near-interfacial V_O defect with one S atom added, a-Al₂O₃ on a-InGaZn₄O₇, 0.1 angstroms inside the Al₂O₃ (amorphous) from interface 1
functional: HSE
remark: one site in one model; a metastable level; the glass itself may hold the carrier; the defect moves or rebonds away from this site; its depth differs with its charge; this method missed its lab check
Et − Ev (+3/+2), a-InGaZn₄O₇: 0.21 eV
Et − Ev (+2/+1), a-InGaZn₄O₇: 2.36 eV

gaseous ReO2F, name: fluorodioxorhenium
functional: ωB97M-V without VV10//ωB97X-D3(BJ)
remark: not checked against measurements
mean static electronic polarizability ⟨α⟩: 6.41 Å^3

gas-phase reaction Ge(tBu)Cl3 → GeCl3 + tBu
functional: PBE0-D3(BJ)
reactant Ge-C distance to the leaving group: 1.963 Å
overall Wiberg-Mayer bond order between the leaving ligand and the rest of the complex: 0.81
relaxed force constant of the breaking bond: 224 N/m
QTAIM charge of the leaving ligand in the reactant: -0.16 e
electronic dissociation energy to frozen fragments: 326 kJ/mol

Hf(HI)(NH)I3 adsorbed on Hf/N-terminated HfN(100)
functional: rev-vdW-DF2
remark: the program warned about an electronic state; some starts fell apart, so it may be short-lived
adsorbate Hf–N bond length: 1.98 Å
adsorbate N–H bond length: 1.02 Å

(101)-oriented α-cristobalite SiO₂ with a single-silanol surface concentration of 4.9 × 10¹⁴ cm⁻², C atom (in C5H13O2Si; bonded to 3 H and C) of the adsorbed product of the step O-H* + Si(nPr)(OMe)3 → O-Si(nPr)(OMe)2* + MeOH, surface coverage 0.61 nm⁻²
functional: HSE06 ΔSCF on r2SCAN+rVV10 geometries
remark: its lab check passed, but had no case like this; the product may have lower forms
C 1s binding energy (referenced to the vacuum level of the adsorbate-free surface, calibrated to one measured line): 290.22 eV

p(2×1)-O/Mo(110) (0.5 ML, threefold hollow), C atom (in C5HF6O2; bonded to O and 2 C; one of 2 alike) of reacted hexafluoroacetylacetone (enol) (split into C5HF6O2 (on Mo) and H (on O)), surface coverage 0.89 nm⁻²
functional: RPBE ΔSCF on r2SCAN+rVV10 geometries
remark: its lab check passed, but had no case like this; other products may be lower
binding energy of the C 1s photoemission line (zero at the Fermi level, calibrated using one measured line): 284.70 eV

gaseous SiCl3(OH)⁺, doublet, cation of: trichloro(hydroxy)silane
functional: ωB97X-D3(BJ)
Hirshfeld charge of the silicon atom: 0.52 e
min. signed Hirshfeld charge on one Cl atom: 0.05 e
most positive Hirshfeld charge on a single Cl atom: 0.22 e
net Hirshfeld charge of the hydroxide ligand: -0.01 e
Hirshfeld spin population on the Si atom: 0.01
minimum Hirshfeld spin population on any Cl atom: 0.00

amorphous In-Ga-Zn-O (In:Ga:Zn = 2:3:1), O atom (bonded to 3 Ga; 2.95 Å from the defect) at interstitial H (charge -1; as H on metal; nearest metals In at 1.8 Å, In at 2.1 Å, Ga at 2.9 Å, In at 3.0 Å and Ga at 3.4 Å)
functional: r²SCAN
remark: not checked against measurements; a learned potential made the glass; usually not the lowest form at this charge; without the cell's charged background, about 0.2 eV higher per unit of positive charge; with the core hole its sign may differ
O 1s binding energy shift in the initial-state approximation, relative to the O mean in the pristine film: -0.39 eV
initial-state ΔBE(O 1s) vs. the same atom without the defect: -0.11 eV

amorphous Al2O3 with 7.2 F per nm², surface Al atom (bonded to F and 4 O, and to F of the adsorbate; 1.8 Å below the adsorbate-free surface's top heavy atom) beside intact adsorbed CHF3, coverage 0.90 per nm²
functional: r2SCAN ΔSCF on r2SCAN+rVV10 geometries
remark: its lab check passed, but had no case like this; one small patch, and a learned potential made the glass; the surface is metastable, as it has a lower form; its calibration, in a metal, may not carry over
Al 2p3/2 binding energy (referenced to the vacuum level of the adsorbate-free surface, calibrated to one measured line): 82.17 eV

O_i in amorphous InGaZnO₄ with a low mass density of 4.75 g/cm³, at a site where it rests at charge 0 as a peroxide ion, with O bonded to Zn at 1.95 Å, In at 2.15 Å, and O bonded to Zn at 2.12 Å, In at 2.29 Å, In at 2.31 Å, Fermi level at the conduction band minimum, against ½O2
functional: HSE
remark: a learned potential made the glass; not checked against measurements, and a related check on crystals missed; a single hole may be bound too weakly; one site in one model
energy required to form the defect in charge state -1: 0.06 eV

O3 adsorbed on Rh(111) precovered with 3.0 CH2CHCH2 per nm², 1.01 nm² cell
functional: optB88-vdW//rev-vdW-DF2
remark: the same calculation in rev-vdW-DF2 missed its lab check on clean surfaces; includes a transfer of charge that depends on the cell, and is probably overstated; an adsorbed state may be short-lived; only a state on top of the layer, and a chemisorbed one may have been missed; it may split as it lands
ΔE_ads (negative for stable adsorption): -0.99 eV

acetylacetone (enol) adsorbed on hydroxylated monoclinic HfO2(001), with 7.6 bridging OH per nm², coverage 0.95 × 10¹⁴ cm⁻², molecular state
functional: rev-vdW-DF2//r2SCAN+rVV10
remark: not checked against measurements; at best metastable, as a reacted form is lower in r2SCAN+rVV10
binding energy to the surface (negative if bound): -0.98 eV